First-principles data

[HSE06] Ti4IrRh (space group P4/mmm), (101) surface, 11.6 Å film: density of states within about 0.2 eV of the Fermi level = 0.562 states/eV per atom
[HSEsol] In2Sb4Se4Te5 (space group Cm), sheet, 1 layer: electron affinity = 4.78 eV